Calculated properties

| formula | space group | case | functional | result |
|---|---|---|---|---|
| B2O3 | Pc, #7 | - | r2SCAN meta-GGA | net spin moment 0.00 Bohr magnetons per atom |
| Y3BiO7 | P-1, #2 | V_O[0], O-rich | r2SCAN meta-GGA | ΔE_f 1.72 eV |
| GaAl3Ge4As4O24 | Pmm2, #25 | - | r2SCAN+rVV10 | formation energy from the elements -2.04 eV atom⁻¹ |
| SnSe2(001) | Pnma, #62 | - | r2SCAN meta-GGA | IP 5.77 eV |